| compound | space group | functional | energy separation ΔE to the next valence band [eV] |
|---|---|---|---|
| orthorhombic K2 Mg1 S2 | Ibam, orthorhombic | r²SCAN+rVV10 | 0.24 |
| monoclinic Er1 Rb3 Se6 Y2 | C2/m, monoclinic | r²SCAN+rVV10 | 0.00 |
| C16H48Si8 | P-1 | r²SCAN+rVV10 | 0.42 |
| triclinic C12H20Cl2N2OPt | P-1, triclinic | r²SCAN+rVV10 | 0.00 |
| rhombohedral At1 O6 Ra2 Rb1 | R-3, rhombohedral | r2SCAN | 0.13 |
| rhombohedral Cl8 Cs6 Zn1 | R-3, rhombohedral | r²SCAN+rVV10 | 0.00 |
| monoclinic C18H8N4O2 | C2/m, monoclinic | r²SCAN+rVV10 | 0.40 |
| BaAg6Te4 | Cm | r²SCAN+rVV10 | 0.21 |
| monoclinic Hf1 Mg3 N6 Ti2 | C2/m, monoclinic | r2SCAN | 0.00 |
| tetragonal Ag1 Li2 S4 Sb1 | I-4, tetragonal | r2SCAN | 0.00 |
| Ba4TeSe3 | I4/mmm | r²SCAN+rVV10 | 0.00 |
| monoclinic disilicon hexabromide | C2/m, monoclinic | r²SCAN+rVV10 | 0.15 |
| orthorhombic Ca1 Se3 Sn2 | Immm, orthorhombic | r²SCAN+rVV10 | 1.16 |
| monoclinic C2H6SeSCl2 | P2_1, monoclinic | r²SCAN+rVV10 | 0.00 |
| Rb3Y2InO6 | C2/m | r2SCAN | 0.02 |
| monoclinic Ac2 Bi1 K3 Se6 | C2/m, monoclinic | r²SCAN+rVV10 | 0.01 |
| rhombohedral O6 Po1 Ra2 Sr1 | R-3, rhombohedral | r2SCAN | 0.00 |
| monoclinic lithium indium double tungstate | C2/c, monoclinic | r2SCAN | 0.02 |
| BaMgAsH | P3m1 | r2SCAN | 0.26 |
| Tl4HgU3O12 | Im-3m | r2SCAN | 0.00 |
| rhombohedral Li1 O6 Sb1 Tl2 | R3, rhombohedral | r2SCAN | 0.00 |
| tetragonal As4 Ba4 Ge1 | P4_2/nmc, tetragonal | r²SCAN+rVV10 | 0.00 |
| monoclinic Er2 Se6 Tl3 Y1 | C2/m, monoclinic | r²SCAN+rVV10 | 1.01 |
| orthorhombic hafnium titanate | Cmmm, orthorhombic | r2SCAN | 0.41 |
| monoclinic C4H6N6O | Cc, monoclinic | r²SCAN+rVV10 | 0.00 |
| orthorhombic Ba1 Ge1 Sr1 | Pnma, orthorhombic | r2SCAN | 0.21 |
| monoclinic germanium(IV) oxide | C2, monoclinic | r2SCAN | 0.01 |
| rhombohedral Br1 F1 I1 La1 | R3m, rhombohedral | r²SCAN+rVV10 | 0.00 |
| monoclinic Pm1 S6 Tm3 | P2_1/m, monoclinic | r2SCAN | 0.33 |
| SiOCl2 | P-1 | r²SCAN+rVV10 | 0.11 |
| orthorhombic barium hexafluorostannate | Cmme, orthorhombic | r2SCAN | 0.00 |
| rhombohedral F6 Mg1 Pd1 | R-3, rhombohedral | r2SCAN | 0.11 |